First-principles data

With r²SCAN, we obtain for Ti2CrB2 (space group No. 127) a density of 5.23 g cm⁻³, an energy above the convex hull of competing phases of 42 meV per atom, a cohesive energy (E_coh) of 5.72 eV atom⁻¹ and a DOS at the Fermi level of 0.41 per eV per atom. With r2SCAN+rVV10, we obtain for Pt2ZnGa2 (space group No. 164) a G of 49 GPa and an E-modulus of 134 GPa. Calculations on MgNiMn3O8 (space group No. 31) with r2SCAN+U yield a net spin moment of 0.00 μ_B/atom. Calculations on perovskite YGaO3 (space group No. 62) with r²SCAN yield an a-axis lattice thermal conductivity at 300 K (r2SCAN, phonon BTE) of 6.65 W/(m K), a phonon thermal conductivity along b at 300 K from r²SCAN Boltzmann transport calculations of 7.44 W/(m K), a κph ∥ c (300 K, BTE, r2SCAN) of 7.27 W/(m K), a Λ at κ_cum/κL = 0.5 (r2SCAN phonon BTE, 300 K) of 40.2 nm, an average lattice thermal conductivity κL at 300 K without isotope scattering (Boltzmann transport equation, r2SCAN) of 7.15 W/(m K) and a four-phonon scattering fraction for heat-carrying modes at 300 K from the Boltzmann transport equation with r2SCAN of 5.2 %. Calculations on Mg5(PO4)3F (space group No. 176) with G0W0@r2SCAN yield a computed G0W0+SOC direct band gap of 9.15 eV and a smallest vertical gap minus band gap by single-shot GW including spin-orbit effects of 0.12 eV. With r²SCAN, we obtain for Hf4PdAg (space group No. 123) a volume of 19.9 Å³/atom. With r²SCAN, we obtain for strontium zinc tantalate (space group No. 164) a net spin moment of 0.00 μ_B/atom. Calculations on BeSnAsP (space group No. 24) (temperature: 300) with r²SCAN yield a highest principal lattice thermal conductivity (LTC) at 300 K from an r2SCAN phonon BTE calculation of 25.69 W/(m K), an average lattice thermal conductivity κL at 300 K without isotope scattering (Boltzmann transport equation, r2SCAN) of 26.60 W/(m K), a four-phonon scattering fraction for heat-carrying modes at 300 K from the Boltzmann transport equation with r2SCAN of 5.7 %, a Λ at κ_cum/κL = 0.5 (r2SCAN phonon BTE, 300 K) of 346.3 nm, an a-axis lattice thermal conductivity at 300 K (r2SCAN, phonon BTE) of 25.37 W/(m K) and a phonon thermal conductivity along b at 300 K from r²SCAN Boltzmann transport calculations of 25.69 W/(m K). With r²SCAN, we obtain for ZrNiB4 (space group No. 65) a density of 6.03 g cm⁻³, an energy above the convex hull of competing phases of 9 meV per atom, a cohesive energy (E_coh) of 6.46 eV atom⁻¹ and a DOS at the Fermi level of 0.29 per eV per atom. Calculations on RbNaSnTe5 (space group I4/mcm) with AMSET (on HSE06's bands) yield a photodiode electron mobility μn of 165.7 cm² V⁻¹ s⁻¹ and a hole mobility in the photodiode of 47.2 cm² V⁻¹ s⁻¹. Calculations on SrCu4Sn2 (space group No. 140) with GGA-PBEsol yield a volume of 18.1 Å³/atom. With r2SCAN, from the Fermi surface, we obtain for Zr3GeN2 (space group No. 194) an average plasma frequency ωp of 4.12 eV.